Calculated properties

wurtzite BeO (P63mc), Se on O's site / r2SCAN with HSE06 band edges (remark: the carriers may be the host's own; the host's gap may be too narrow; the carriers probably lie mostly on the host's atoms) / transition level ε(0/2-) measured from the VBM 8.96 eV / transition level ε(0/2-) measured down from the CBM 0.61 eV
β-gallium sesquioxide (C2/m), vacancy-Ca pair (VO–CaGa), lowest-energy structure taken separately for each charge / DD-r2SCAN (remark: its two charges lie on unlike sites or axes; not checked against measurements) / transition level ε(1+/1-) measured from the VBM 3.73 eV / linear pressure coefficient of ε(+1/-1) − E_VBM -8 meV/GPa / pressure coefficient of EC − ε(+1/-1) 52 meV/GPa
ordered AlSb0.75As0.25 (P-43m), Al-site Ti (TiAl), ordered phase of the alloy / G0W0 from r2SCAN + r2SCAN+rVV10 relaxation energies (remark: spin-orbit coupling matters here, and is left out; less sure for a partly filled d or f shell; not converged with the cell's size; not checked against measurements) / transition level ε(1+/0) measured from the VBM 0.80 eV
isolated In adatom on an unsupported GaS monolayer / r2SCAN+rVV10+SOC (remark: such values missed their lab check) / transition level ε(1+/0) measured from the VBM 2.19 eV / transition level ε(1+/0) measured down from the CBM 0.61 eV / (+1/0) transition level referenced to vacuum -4.30 eV / transition level ε(0/1-) measured from the VBM 2.44 eV / transition level ε(0/1-) measured down from the CBM 0.36 eV / (0/-1) transition level referenced to vacuum -4.05 eV
added iridium atom in amorphous SiO2 of low density, average of the lowest-energy sites of the cells / DFT (r2SCAN) (remark: not checked against measurements; the glass is a bond-switching model) / transition level ε(2+/1+) measured from the VBM 1.01 eV / transition level ε(1+/0) measured from the VBM 1.97 eV / transition level ε(0/1-) measured from the VBM 4.48 eV
zircon-type hafnium(IV) silicate, O-site N (NO), total spin moment of 1 μB in the +2 charge state and 0 μB in the +1 charge state, with a metastable structure in the +2 charge state / hybrid DFT (HSE06) (remark: one charge is never the lowest (negative U); the same atoms are lower as another defect; the spin is unsure) / transition level ε(2+/1+) measured from the VBM 0.95 eV / transition level ε(2+/1+) measured down from the CBM 6.29 eV
carbon (Fd-3m), Mg-Ge pair (MgC–GeC), lowest-energy structure taken separately for each charge / DFT (r2SCAN) / transition level ε(1+/0) measured from the VBM 0.16 eV / linear pressure coefficient of ε(+1/0) − E_VBM -2 meV/GPa / pressure coefficient of EC − ε(+1/0) 7 meV/GPa
alpha-quartz silicon(IV) oxide, Sn-F pair (SnSi–FO), total spin moment of 1 μB in the 0 charge state and 0 μB in the -1 charge state, with a metastable structure in the 0 charge state / DD-r2SCAN (remark: it has rearranged away from the named sites) / transition level ε(0/1-) measured from the VBM 6.04 eV / transition level ε(0/1-) measured down from the CBM 4.54 eV
BiSbTe3 (P2/m), Sb-site Cu (CuSb), ordered phase of the alloy / HSE06 + a hydrogenic model with r2SCAN's band mass (remark: an unsure finite-size correction; spin-orbit coupling matters here, and is left out; less sure for a partly filled d or f shell; this method missed its lab check) / transition level ε(0/1-) measured from the VBM 0.00 eV / transition level ε(0/1-) measured down from the CBM 0.63 eV / transition level ε(1-/2-) measured from the VBM 0.00 eV / transition level ε(1-/2-) measured down from the CBM 0.63 eV
Aurivillius-phase SrBi2Ta2O9 (Cmc21), Ir on Ta's site / r2SCAN with HSE06 band edges (remark: spin-orbit coupling matters here, and is left out; less sure for a partly filled d or f shell; the host's gap is unsure) / transition level ε(1+/0) measured from the VBM 1.43 eV / transition level ε(1+/0) measured down from the CBM 2.34 eV / transition level ε(0/1-) measured from the VBM 2.13 eV / transition level ε(0/1-) measured down from the CBM 1.64 eV / transition level ε(1-/2-) measured from the VBM 2.38 eV / transition level ε(1-/2-) measured down from the CBM 1.38 eV
β-trisilicon tetranitride, H-vacancy pair (H_i–V_Si), total spin moment of 1 μB in the -2 charge state and 0 μB in the -3 charge state / hybrid DFT (HSE06) (remark: one charge is never the lowest (negative U)) / transition level ε(2-/3-) measured from the VBM 2.31 eV / transition level ε(2-/3-) measured down from the CBM 3.46 eV
alpha-aluminum(III) oxide (R-3c), W at an interstitial site (W_i), total spin moment of 1 μB in the -1 charge state and 0 μB in the -2 charge state / HISS (remark: one charge is never the lowest (negative U); this method missed its lab check) / transition level ε(1-/2-) measured from the VBM 7.66 eV / transition level ε(1-/2-) measured down from the CBM 1.78 eV